Simulation summary

MoBr3 adsorbed on Mo(110) precovered with 8.0 N per nm², 1.12 nm² cell
functional: rev-vdW-DF2
remark: this method missed its lab check on clean surfaces; an adsorbed state may be short-lived
adsorption energy ΔE_ads (exothermic negative): -4.25 eV

ZrCl₄ on the fully Si–H terminated Si(111) surface, coverage 0.87 per nm², intact
functional: RPA@PBEsol//r2SCAN+rVV10
remark: not checked against measurements
adsorbate binding energy E_b (more negative = stronger binding): -0.31 eV

Ru(C6H6)(tmm) adsorbed on Ru(0001), tmm: trimethylenemethane
functional: optB88-vdW//rev-vdW-DF2
remark: the same calculation in rev-vdW-DF2 missed its lab check
adsorption energy ΔE_ads (exothermic negative): -1.64 eV
energy of formation from Ru(s), CH₄(g) and H₂(g): 10.56 eV

hexafluoroacetylacetone (enol) adsorbed on chlorinated rutile TiO2(110), with 2.6 terminal Cl and 2.6 bridging Cl per nm², coverage 0.87 per nm², intact
functional: RPBE-D3//r2SCAN+rVV10
remark: not checked against measurements; depends on the slab's thickness
adsorbate binding energy E_b (more negative = stronger binding): -0.54 eV

SiCl4 adsorbed on bare InP(110), coverage 0.68 per nm², intact
functional: RPA+rSE@PBEsol//r2SCAN+rVV10
remark: not checked against measurements; at best metastable, as a reacted form is lower in r2SCAN+rVV10
adsorbate binding energy E_b (more negative = stronger binding): -0.51 eV

NH2 adsorbed on amorphous Al2O3 with 7.2 OH per nm², coverage 0.90 per nm², intact
functional: HSE06-D3//r2SCAN+rVV10
remark: not checked against measurements; one small patch, and a learned potential made the glass; the surface is metastable, as it has a lower form
adsorbate binding energy E_b (more negative = stronger binding): -0.97 eV

SiMe3(NMe2) adsorbed on amorphous SiO2 with 2.1 OSiMe3 and 2.1 OH per nm², coverage 0.69 per nm², intact
functional: RPBE-D3//r2SCAN+rVV10
remark: not checked against measurements; one small patch, and a learned potential made the glass; the surface is metastable, as it has a lower form
adsorbate binding energy E_b (more negative = stronger binding): -0.51 eV

methanol on clean W(110), coverage 0.88 per nm², intact
functional: vdW-DF2
remark: the same calculation in r2SCAN+rVV10 missed its lab check
adsorbate binding energy E_b (more negative = stronger binding): -0.69 eV

GaCl₃(ads) on surface-fluorinated monoclinic-phase HfO₂(1̄11) with 18.3 F per 100 Å², coverage 0.76 per nm², intact
functional: r2SCAN+rVV10
remark: not checked against measurements; counts from the monomer, though the vapour can be largely dimers; the surface is metastable, as it has a lower form; a bond of the surface opens
adsorbate binding energy E_b (more negative = stronger binding): -1.01 eV

HCN/CoSi(100) with mixed Co/Si termination
functional: r2SCAN+rVV10//rev-vdW-DF2
remark: the same calculation in rev-vdW-DF2 missed its lab check; the slab's lower magnetic state isn't used
adsorption energy ΔE_ads (exothermic negative): -1.48 eV
formation energy w.r.t. CH₄(g) + NH₃(g) + H₂(g): 2.10 eV

BCl3 adsorbed on bare amorphous InGaZnO4, coverage 0.86 per nm², intact
functional: RPBE-D3//r2SCAN+rVV10
remark: not checked against measurements; partly dissociated, with a bond stretched by over 18%; one small patch, and a learned potential made the glass; at best metastable, as a reacted form is lower in r2SCAN+rVV10
adsorbate binding energy E_b (more negative = stronger binding): -1.82 eV

OH adsorption complex on clean Co(0001), coverage 1.19 per nm², intact
functional: r2SCAN+rVV10
remark: this method missed its lab check
adsorbate binding energy E_b (more negative = stronger binding): -3.78 eV

W(NtBu)2(NMe2)2 adsorbed on TiN(111), with a full layer of O in the places of the next N, and H on one O in three, coverage 0.62 per nm², intact
functional: rev-vdW-DF2
remark: not checked against measurements; an idealized termination; at best metastable, as a reacted form is lower in r2SCAN+rVV10
adsorbate binding energy E_b (more negative = stronger binding): -1.14 eV

TiCl4 adsorbed on hydroxylated MgO(111), with 13.1 bridging OH per nm², coverage 1.09 per nm², intact
functional: rev-vdW-DF2//r2SCAN+rVV10
remark: not checked against measurements; a bond of the surface opens
adsorbate binding energy E_b (more negative = stronger binding): -1.72 eV

MeCHO adsorbed on bare α-MoO3(010), coverage 0.77 per nm², intact
functional: r2SCAN+rVV10
remark: at best metastable, as a reacted form is lower in r2SCAN+rVV10
adsorbate binding energy E_b (more negative = stronger binding): -0.50 eV

HfCl4 adsorbed on graphite(0001), coverage 0.77 per nm², intact
functional: RPBE-D3//r2SCAN+rVV10
remark: not checked against measurements
adsorbate binding energy E_b (more negative = stronger binding): -0.45 eV

Hhfac adsorbed on Rh(211), Hhfac: hexafluoroacetylacetone (enol)
functional: optB88-vdW//rev-vdW-DF2
remark: the same calculation in rev-vdW-DF2 missed its lab check
adsorption energy ΔE_ads (exothermic negative): -2.24 eV
ΔE_form (ref. H₂O(g), CH₄(g), HF(g), H₂(g)): 7.30 eV

SiMe3(NHSiMe3) adsorbed on Ge(100)-(2×1), with one H on each dimer atom, coverage 0.78 per nm², intact
functional: rev-vdW-DF2//r2SCAN+rVV10
remark: not checked against measurements
adsorbate binding energy E_b (more negative = stronger binding): -0.45 eV

SiH₂Cl₂ on clean β-Mo₂N(001), coverage 0.69 per nm², intact
functional: vdW-DF2
remark: the same calculation in r2SCAN+rVV10 missed its lab check; the slab relaxes otherwise than in r2SCAN+rVV10; the surface is metastable, as it has a lower form; at best metastable, as a reacted form is lower in r2SCAN+rVV10
adsorbate binding energy E_b (more negative = stronger binding): -1.50 eV

PH3 adsorbed on hydroxylated bixbyite Y2O3(111), with 3.1 bridging OH per nm², coverage 0.52 per nm², intact
functional: rev-vdW-DF2//r2SCAN+rVV10
remark: not checked against measurements
adsorbate binding energy E_b (more negative = stronger binding): -0.40 eV

NO adsorbed on a β-Si₃N₄(0001) surface terminated with 6.0 NH₂ nm⁻² and 6.0 NH nm⁻², coverage 0.67 per nm², intact
functional: RPBE-D3//r2SCAN+rVV10
remark: not checked against measurements
adsorbate binding energy E_b (more negative = stronger binding): -0.18 eV

WF6 adsorbed on a free monolayer of WSe2, coverage 0.66 per nm², intact
functional: rev-vdW-DF2//r2SCAN+rVV10
remark: not checked against measurements; the gap nearly closes, so it's sensitive to the cell and method
adsorbate binding energy E_b (more negative = stronger binding): -0.23 eV

CH₄ adsorbate on a clean Cu₂O(111) substrate, coverage 0.81 per nm², intact
functional: ωB97M-V//r2SCAN+rVV10
remark: distant slab atoms move, so it may depend on the cell's size; the surface is metastable, as it has a lower form
adsorbate binding energy E_b (more negative = stronger binding): -0.43 eV

HBr(ads) on hex. MoSi₂(101̄1) (Si-term.)
functional: rev-vdW-DF2
remark: this method missed its lab check
adsorption energy ΔE_ads (exothermic negative): -0.29 eV

CpH adsorbed on bare RuAl(110), coverage 1.00 per nm², intact
functional: r2SCAN+rVV10
remark: this method missed its lab check
adsorbate binding energy E_b (more negative = stronger binding): -2.25 eV

Co(acac)2 adsorbed on Al/Co-terminated CoAl(110), acac: acetylacetonate
functional: optB88-vdW//rev-vdW-DF2
remark: the same calculation in rev-vdW-DF2 missed its lab check
adsorption energy ΔE_ads (exothermic negative): -2.57 eV
E_f (vs. Co(s), CH₄(g), H₂O(g), H₂(g)): 8.38 eV

aniline adsorbed on a free monolayer of MoS2, coverage 0.72 per nm², intact
functional: RPBE-D3//r2SCAN+rVV10
remark: not checked against measurements
adsorbate binding energy E_b (more negative = stronger binding): -0.68 eV

Pt(MeCp)Me3 adsorbed on bare monoclinic ZrO2(-111), coverage 0.75 per nm², intact
functional: RPBE-D3//r2SCAN+rVV10
remark: not checked against measurements
adsorbate binding energy E_b (more negative = stronger binding): -0.95 eV